Computed values

crystal & symmetry & method & atomic volume [Å³/atom] \\
\hline
Tl$_2$HgBe$_2$Cl$_6$ & P-1, no. 2 & r2SCAN+rVV10 & 27.3 \\
NiSn$_2$F$_6$ & P-3, no. 147 & r2SCAN+U+rVV10 & 13.9 \\
CaAg(SeO3)2 & C2/c & r²SCAN & 15.2 \\
Pd$_4$Pt$_3$Ga & C2/m, no. 12 & r²SCAN & 14.9 \\